LDA run on monoclinic (P21/c) Hf0.5Zr0.5O2 with Mg on 3.12% of the cation sites and compensating vacancies on 1.56% of the O sites, clamped to the polar phase's (001) plane at 0% biaxial strain, in its own lowest orientation, one quasi-random Zr16Hf15MgO63 cell (remark: not checked against measurements) finished: smallest of the three pseudocubic lattice parameters = 4.996 Å, intermediate pseudocubic lattice constant = 5.188 Å, largest of the three pseudocubic cell lengths = 5.225 Å
LDA run on antipolar orthorhombic (Pbca) ZrO2 with Ti on 6.25% of the cation sites, clamped to the polar phase's (001) plane at -3% biaxial strain, in its own lowest orientation, one quasi-random Zr30Ti2O64 cell (remark: not checked against measurements) finished: smallest of the three pseudocubic lattice parameters = 4.845 Å, intermediate pseudocubic lattice constant = 5.045 Å, largest of the three pseudocubic cell lengths = 5.235 Å
r2SCAN run on vacancy-compensated Ca-doped ZrO₂ in the antipolar Pbca structure, 9.38% Ca on cation sites, 4.69% V_O on O sites, stress-free, one quasi-random Zr29Ca3O61 cell (remark: not checked against measurements) finished: smallest of the three pseudocubic lattice parameters = 5.101 Å, intermediate pseudocubic lattice constant = 5.159 Å, largest of the three pseudocubic cell lengths = 5.230 Å
PBEsol run on Sn-doped monoclinic HfO₂ (P21/c) with 6.25% of cation sites doped and uncompensated O vacancies on 3.12% of O sites, stress-free, one quasi-random Hf30Sn2O62 cell (remark: not checked against measurements) finished: smallest of the three pseudocubic lattice parameters = 5.076 Å, intermediate pseudocubic lattice constant = 5.172 Å, largest of the three pseudocubic cell lengths = 5.279 Å
HSE06 run on charge-compensated Lu-doped tetragonal ZrO₂ (P42/nmc) with Lu on 18.8% of cation sites and vacancies on 4.69% of O sites, stress-free, one quasi-random Zr26Lu6O61 cell (remark: not checked against measurements; the tetragonal cell is distorted, and is tetragonal only on average; nearer to cubic than to tetragonal) finished: smallest of the three pseudocubic lattice parameters = 5.113 Å, intermediate pseudocubic lattice constant = 5.140 Å, largest of the three pseudocubic cell lengths = 5.145 Å
r2SCAN run on antipolar Pbca HfO₂ doped with 25 cat.% Zr that successively fills adjacent cation planes perpendicular to the b axis of the polar phase, stress-free, Hf24Zr8O64 cell finished: smallest of the three pseudocubic lattice parameters = 5.016 Å, intermediate pseudocubic lattice constant = 5.071 Å, largest of the three pseudocubic cell lengths = 5.239 Å
r2SCAN run on polar orthorhombic (Pca21) ZrO2 with Y on 6.25% of the cation sites and compensating vacancies on 1.56% of the O sites, clamped to the polar phase's (111) plane at -1% biaxial strain, in its own lowest orientation, one quasi-random Zr30Y2O63 cell (remark: not checked against measurements) finished: smallest of the three pseudocubic lattice parameters = 5.081 Å, intermediate pseudocubic lattice constant = 5.109 Å, largest of the three pseudocubic cell lengths = 5.269 Å
r2SCAN run on non-polar orthorhombic (Pbcn) Hf0.5Zr0.5O2 with Al on 12.5% of the cation sites and F on 6.25% of the anion sites, stress-free, one quasi-random Hf14Zr14Al4O60F4 cell (remark: not checked against measurements) finished: smallest of the three pseudocubic lattice parameters = 4.959 Å, intermediate pseudocubic lattice constant = 5.121 Å, largest of the three pseudocubic cell lengths = 5.378 Å
r2SCAN+rVV10 run on monoclinic HfO₂, space group P21/c, clamped to the polar phase's (001) plane at -2% biaxial strain, in its own lowest orientation (remark: not checked against measurements) finished: smallest of the three pseudocubic lattice parameters = 4.918 Å, intermediate pseudocubic lattice constant = 5.126 Å, largest of the three pseudocubic cell lengths = 5.330 Å
PBEsol run on non-polar Pbcn phase of HfO₂ with 6.25% of the cations replaced by Al and 1.56% of the O sites vacant for charge compensation, clamped to the polar phase's (111) plane at +2% biaxial strain, in its own lowest orientation, one quasi-random Hf30Al2O63 cell (remark: not checked against measurements) finished: smallest of the three pseudocubic lattice parameters = 4.980 Å, intermediate pseudocubic lattice constant = 5.144 Å, largest of the three pseudocubic cell lengths = 5.522 Å
r2SCAN+rVV10 run on ZrO₂ in the tetragonal P42/nmc structure with Al replacing 3.12% of the cations and F replacing 1.56% of the anions, stress-free, one quasi-random Zr31AlO63F cell (remark: not checked against measurements) finished: smallest of the three pseudocubic lattice parameters = 5.077 Å, intermediate pseudocubic lattice constant = 5.077 Å, largest of the three pseudocubic cell lengths = 5.200 Å
PBEsol run on antipolar orthorhombic (Pbca) ZrO2 with Ce on 12.5% of the cation sites, with the dopants clustered on neighbouring sites, stress-free, Zr28Ce4O64 cell finished: smallest of the three pseudocubic lattice parameters = 5.080 Å, intermediate pseudocubic lattice constant = 5.124 Å, largest of the three pseudocubic cell lengths = 5.278 Å
r2SCAN run on antipolar orthorhombic (Pbca) ZrO2 with La on 3.12% of the cation sites and F on 1.56% of the anion sites, stress-free, one quasi-random Zr31LaO63F cell (remark: not checked against measurements) finished: smallest of the three pseudocubic lattice parameters = 5.070 Å, intermediate pseudocubic lattice constant = 5.122 Å, largest of the three pseudocubic cell lengths = 5.283 Å
PBEsol run on antipolar orthorhombic (Pbca) Hf0.5Zr0.5O2 with Y on 6.25% of the cation sites and compensating vacancies on 1.56% of the O sites, clamped to the polar phase's (001) plane at -2% biaxial strain, in its own lowest orientation, one quasi-random Hf15Zr15Y2O63 cell (remark: not checked against measurements) finished: smallest of the three pseudocubic lattice parameters = 4.949 Å, intermediate pseudocubic lattice constant = 5.148 Å, largest of the three pseudocubic cell lengths = 5.256 Å
r2SCAN run on Sb-doped m-ZrO₂ (P21/c), 18.8 cat% Sb, with 4.69% compensating O vacancies, stress-free, one quasi-random Zr26Sb6O61 cell (remark: not checked against measurements) finished: smallest of the three pseudocubic lattice parameters = 5.193 Å, intermediate pseudocubic lattice constant = 5.238 Å, largest of the three pseudocubic cell lengths = 5.432 Å
r2SCAN run on vacancy-compensated Mg-doped Hf₀.₅Zr₀.₅O₂ in the antipolar Pbca structure, 6.25% Mg on cation sites, 3.12% V_O on O sites, stress-free, one quasi-random Hf15Zr15Mg2O62 cell (remark: not checked against measurements) finished: smallest of the three pseudocubic lattice parameters = 5.029 Å, intermediate pseudocubic lattice constant = 5.104 Å, largest of the three pseudocubic cell lengths = 5.211 Å
r2SCAN run on tetragonal P42/nmc Hf₀.₅Zr₀.₅O₂ with Ge substituting 6.25% of the cations, clamped to the polar phase's (111) plane at +3% biaxial strain, in its own lowest orientation, one quasi-random Hf15Zr15Ge2O64 cell (remark: not checked against measurements; the tetragonal cell is distorted, and is tetragonal only on average) finished: smallest of the three pseudocubic lattice parameters = 5.090 Å, intermediate pseudocubic lattice constant = 5.148 Å, largest of the three pseudocubic cell lengths = 5.276 Å
r2SCAN run on Nb,N-codoped monoclinic Hf₀.₅Zr₀.₅O₂ (P21/c) with Nb on 6.25% of cation sites and N on 3.12% of anion sites, stress-free, one quasi-random Hf15Zr15Nb2O62N2 cell (remark: not checked against measurements) finished: smallest of the three pseudocubic lattice parameters = 5.127 Å, intermediate pseudocubic lattice constant = 5.188 Å, largest of the three pseudocubic cell lengths = 5.319 Å
r2SCAN+rVV10 run on orthorhombic HfO₂ (Pbcn, nonpolar) with cation substitution levels of 12.5% Al and 6.25% Ce and a compensating O-site vacancy fraction of 3.12%, stress-free, one quasi-random Hf26Al4Ce2O62 cell (remark: not checked against measurements) finished: smallest of the three pseudocubic lattice parameters = 4.913 Å, intermediate pseudocubic lattice constant = 5.165 Å, largest of the three pseudocubic cell lengths = 5.575 Å
LDA run on Pca2₁ Hf₀.₅Zr₀.₅O₂ with 6.25% Ce on the cation sites, clamped to the polar phase's (111) plane at +3% biaxial strain, in its own lowest orientation, one quasi-random Hf15Zr15Ce2O64 cell (remark: not checked against measurements) finished: smallest of the three pseudocubic lattice parameters = 5.092 Å, intermediate pseudocubic lattice constant = 5.093 Å, largest of the three pseudocubic cell lengths = 5.277 Å
LDA run on antipolar orthorhombic (Pbca) Hf0.5Zr0.5O2 with La on 6.25% of the cation sites and compensating vacancies on 1.56% of the O sites, clamped to the polar phase's (001) plane at +3% biaxial strain, in its own lowest orientation, one quasi-random Hf15Zr15La2O63 cell (remark: not checked against measurements) finished: smallest of the three pseudocubic lattice parameters = 4.873 Å, intermediate pseudocubic lattice constant = 5.173 Å, largest of the three pseudocubic cell lengths = 5.382 Å
r2SCAN+rVV10 run on V,N-codoped monoclinic Hf₀.₅Zr₀.₅O₂ (P21/c) with V on 12.5% of cation sites and N on 6.25% of anion sites, stress-free, one quasi-random Hf14Zr14V4O60N4 cell (remark: not checked against measurements) finished: smallest of the three pseudocubic lattice parameters = 5.096 Å, intermediate pseudocubic lattice constant = 5.133 Å, largest of the three pseudocubic cell lengths = 5.332 Å
r2SCAN run on charge-compensated Gd-doped tetragonal ZrO₂ (P42/nmc) with Gd on 6.25% of cation sites and vacancies on 1.56% of O sites, clamped to the polar phase's (111) plane at +3% biaxial strain, in its own lowest orientation, one quasi-random Zr30Gd2O63 cell (remark: not checked against measurements; the tetragonal cell is distorted, and is tetragonal only on average) finished: smallest of the three pseudocubic lattice parameters = 5.171 Å, intermediate pseudocubic lattice constant = 5.173 Å, largest of the three pseudocubic cell lengths = 5.294 Å
PBEsol run on m-phase ZrO₂ (P21/c), uncompensated V_O site fraction 1.56%, clamped to the polar phase's (111) plane at 0% biaxial strain, in its own lowest orientation, Zr32O63 cell (remark: not checked against measurements; the monoclinic phase is strongly distorted) finished: smallest of the three pseudocubic lattice parameters = 5.083 Å, intermediate pseudocubic lattice constant = 5.187 Å, largest of the three pseudocubic cell lengths = 5.393 Å
LDA run on monoclinic ZrO₂, space group P21/c, clamped to the polar phase's (011) plane at 0% biaxial strain, in its own lowest orientation (remark: not checked against measurements) finished: smallest of the three pseudocubic lattice parameters = 5.075 Å, intermediate pseudocubic lattice constant = 5.213 Å, largest of the three pseudocubic cell lengths = 5.356 Å
HSE06 run on tetragonal P42/nmc Hf₀.₂₅Zr₀.₇₅O₂ with Ge substituting 3.12% of the cations, stress-free, one quasi-random Zr24Hf7GeO64 cell (remark: not checked against measurements) finished: smallest of the three pseudocubic lattice parameters = 5.066 Å, intermediate pseudocubic lattice constant = 5.066 Å, largest of the three pseudocubic cell lengths = 5.196 Å
HSE06 run on ZrO₂ in the monoclinic P21/c structure, cation sublattice 6.25% occupied by Mo and 3.12% vacant to compensate the dopant charge, stress-free, one quasi-random Zr29Mo2O64 cell (remark: not checked against measurements) finished: smallest of the three pseudocubic lattice parameters = 5.144 Å, intermediate pseudocubic lattice constant = 5.190 Å, largest of the three pseudocubic cell lengths = 5.301 Å
r2SCAN+rVV10 run on monoclinic (P21/c) ZrO2 with Sn on 3.12% of the cation sites and uncompensated vacancies on 3.12% of the O sites, stress-free, one quasi-random Zr31SnO62 cell (remark: not checked against measurements) finished: smallest of the three pseudocubic lattice parameters = 5.133 Å, intermediate pseudocubic lattice constant = 5.204 Å, largest of the three pseudocubic cell lengths = 5.326 Å
PBEsol run on monoclinic (P21/c) HfO2 with Al on 12.5% of the cation sites and compensating vacancies on 3.12% of the O sites, with the dopants clustered on neighbouring sites, stress-free, Hf28Al4O62 cell (remark: not checked against measurements) finished: smallest of the three pseudocubic lattice parameters = 5.071 Å, intermediate pseudocubic lattice constant = 5.117 Å, largest of the three pseudocubic cell lengths = 5.249 Å
PBEsol run on non-polar Pbcn phase of HfO₂ with 3.12% of the cations replaced by Mg and 1.56% of the O sites vacant for charge compensation, clamped to the polar phase's (111) plane at +3% biaxial strain, in its own lowest orientation, one quasi-random Hf31MgO63 cell (remark: not checked against measurements) finished: smallest of the three pseudocubic lattice parameters = 5.009 Å, intermediate pseudocubic lattice constant = 5.195 Å, largest of the three pseudocubic cell lengths = 5.554 Å
LDA run on antipolar orthorhombic (Pbca) ZrO2 with Ca on 3.12% of the cation sites and compensating vacancies on 1.56% of the O sites, clamped to the polar phase's (001) plane at -1% biaxial strain, in its own lowest orientation, one quasi-random Zr31CaO63 cell (remark: not checked against measurements) finished: smallest of the three pseudocubic lattice parameters = 4.970 Å, intermediate pseudocubic lattice constant = 5.080 Å, largest of the three pseudocubic cell lengths = 5.162 Å
PBEsol run on m-phase HfO₂ (P21/c) containing aluminum at 6.25% and tantalum at 6.25% of all cations, stress-free, one quasi-random Hf28Al2Ta2O64 cell (remark: not checked against measurements) finished: smallest of the three pseudocubic lattice parameters = 5.070 Å, intermediate pseudocubic lattice constant = 5.126 Å, largest of the three pseudocubic cell lengths = 5.270 Å